r²SCAN+rVV10 run on fluorinated monoclinic HfO2(-111), with 18.3 F per nm², surface Hf atom (bonded to 4 F and 4 O; 2.2 Å below the adsorbate-free surface's top heavy atom) beside intact adsorbed H2S, coverage 0.76 per nm² (remark: the surface is metastable, as it has a lower form; a bond of the surface opens) finished: shortest bond length Hf-F = 1.90 Å, longest bond length Hf-F = 2.22 Å, shortest bond length Hf-O = 2.10 Å, longest bond length Hf-O = 2.40 Å